Calculated properties

According to transition-state theory on rev-vdW-DF2//r²SCAN+rVV10, methanesulfonic acid adsorbed on non-crystalline Si3N4 with 4.3 surface NH2 and 4.3 surface NH per square nanometer (1.16 nm² surface unit cell, gas-phase pressure of 10 Pa) (remark: not checked against measurements; one patch of a glass that a learned potential made; the slab has a lower form) has a log10(θ) at adsorption-desorption equilibrium for the intact molecule, 250 °C, reactions ignored of -4.0.

According to transition-state theory on optB88-vdW//r²SCAN+rVV10, (cyclopentadienyl)trimethoxohafnium adsorbed on a full inhibitor layer of (dimethylamino)trimethylsilane (bound by SiMe3(NMe2) → SiC5H14N* + ½ H2; 1.9 per nm²) on clean Ru(0001) surface (1.57 nm² surface unit cell, gas-phase pressure of 10 Pa) (remark: not checked against measurements; with estimated vibrations) has a log10(θ) at adsorption-desorption equilibrium for the intact molecule, 250 °C, reactions ignored of -8.4.

According to transition-state theory on r²SCAN+rVV10, MoCl5 adsorbed on a full inhibitor layer of butylphosphonic acid (bound by BuPO3H2 + OH* → PC4H10O3* + H2O; 5.4 per nm²) on amorphous Al2O3 with 7.2 OH/nm² (1.11 nm² surface unit cell, gas-phase pressure of 10 Pa) (remark: not checked against measurements; one patch of a glass that a learned potential made; the reference layer relaxed to a lower form; the slab has a lower form; with estimated vibrations) has a log10(θ) at adsorption-desorption equilibrium for the intact molecule, 400 °C, reactions ignored of -9.7.

At the transition-state theory on optB88-vdW//r²SCAN+rVV10 level, HfCl4 adsorbed on a full inhibitor layer of trimethoxy(phenyl)silane (bound by SiPh(OMe)3 + H* → SiC8H11O2* + CH4O; 2.5 per nm²) on amorphous HfO2 with 6.7 OH/nm² (1.19 nm² surface unit cell, gas-phase pressure of 10 Pa) (remark: not checked against measurements; one patch of a glass that a learned potential made; with estimated vibrations) shows a log10(θ) at adsorption-desorption equilibrium for the intact molecule, 250 °C, reactions ignored of -5.6.

At the transition-state theory on r²SCAN+rVV10 level, aniline adsorbed on TiN(111) capped with a complete NH layer in place of the next N layer (0.93 nm² surface unit cell, gas-phase pressure of 10 Pa) (remark: not checked against measurements) shows a log10(θ) at adsorption-desorption equilibrium for the intact molecule, 250 °C, reactions ignored of -7.3.

At the transition-state theory on rev-vdW-DF2//r²SCAN+rVV10 level, AlCl3 adsorbed on a full inhibitor layer of (dimethylamino)trimethylsilane (bound by SiMe3(NMe2) + H* → SiC3H9* + C2H7N; 2.8 per nm²) on amorphous SiO2 with 4.1 OH per nm² (1.45 nm² cell, gas at 10 Pa) (remark: not checked against measurements; one patch of a glass that a learned potential made; the slab has a lower form; with estimated vibrations) shows a log10(θ) at adsorption-desorption equilibrium for the intact molecule, 250 °C, reactions ignored of -6.7.

At the transition-state theory on r²SCAN+rVV10 level, tricarbonyl(trimethylenemethane)ruthenium adsorbed on a full inhibitor layer of trimethoxy(propyl)silane (bound by Si(nPr)(OMe)3 → SiC5H13O2* + CH2O* + ½ H2; 2.0 per nm²), less one molecule per cell, on clean Mo(110) surface (1.54 nm² surface unit cell, gas-phase pressure of 10 Pa) (remark: not checked against measurements; the adsorbed molecule has taken so much charge that it has all but reacted; with estimated vibrations) shows a log10(θ) at adsorption-desorption equilibrium for the intact molecule, 250 °C, reactions ignored of 0.0.

According to transition-state theory on rev-vdW-DF2//r²SCAN+rVV10, MoO2Cl2 adsorbed on a full inhibitor layer of ethanol (bound by EtOH + OH* → C2H5O* + H2O; 4.1 per nm²), less one molecule per cell, on amorphous TiO2 with 4.1 OH/nm² (1.46 nm² surface unit cell, gas-phase pressure of 10 Pa) (remark: not checked against measurements; one patch of a glass that a learned potential made; with estimated vibrations) has a log10(θ) at adsorption-desorption equilibrium for the intact molecule, 400 °C, reactions ignored of -4.9.

At the transition-state theory on rev-vdW-DF2//r²SCAN+rVV10 level, HfI4 adsorbed on a full inhibitor layer of butylphosphonic acid (bound by BuPO3H2 → PC4H10O3* + ½ H2; 5.4 per nm²) on clean W(110) surface (1.48 nm² surface unit cell, gas-phase pressure of 10 Pa) (remark: not checked against measurements; with estimated vibrations) shows a log10(θ) at adsorption-desorption equilibrium for the intact molecule, 250 °C, reactions ignored of -9.5.

At the transition-state theory on rev-vdW-DF2//r²SCAN+rVV10 level, bis(tert-butylimido)bis(dimethylamido)molybdenum adsorbed on clean Cu(111) surface (1.48 nm² surface unit cell, gas-phase pressure of 10 Pa) (remark: this method missed its lab check on desorption) shows a log10(θ) at adsorption-desorption equilibrium for the intact molecule, 250 °C, reactions ignored of -7.2.

According to transition-state theory on HSE06-D3(BJ)//r²SCAN+rVV10, tricarbonyl(trimethylenemethane)ruthenium adsorbed on a full inhibitor layer of butylphosphonic acid (bound by BuPO3H2 + H* → PC4H10O3* + H2; 5.1 per nm²) on Si(100)-(2×1), with one H on each dimer atom (1.18 nm² cell, gas at 10 Pa) (remark: not checked against measurements; with estimated vibrations) has a log10(θ) at adsorption-desorption equilibrium for the intact molecule, 250 °C, reactions ignored of -9.3.

According to transition-state theory on rev-vdW-DF2//r²SCAN+rVV10, butylphosphonic acid adsorbed on clean Co(0001) surface (1.47 nm² surface unit cell, gas-phase pressure of 10 Pa) (remark: this method missed its lab check on desorption) has a log10(θ) at adsorption-desorption equilibrium for the intact molecule, 250 °C, reactions ignored of -3.3.